DFT results

At the HSE06 hybrid DFT level, Co-site Fe (FeCo) (8-fold site) in Al8 Co3 Cu2 in Cmmm (1/6 substitution) shows a DOS within ~0.4 eV of E$_{F}$ of 0.265 states/eV per atom.
At the r²SCAN+D3(BJ)-ATM level, a neutral vanadium-on-Te antisite in Pt2 Se4 Te2 V1 in C2/m (27-site supercell, all Δμ = 0 relative to the elemental phases) (remark: doubtful: it includes the strain energy of another functional's geometry) shows an E$_{f}$ of 0.9 eV.